Simulation summary

| Compound | Space group | System | Functional | Volume [Å³/atom] |
|---|---|---|---|---|
| ordered NaCl0.5Br0.5 | R-3m | +1% biaxial strain in the (10-10) plane | PBE+D3(BJ) | 24.1 |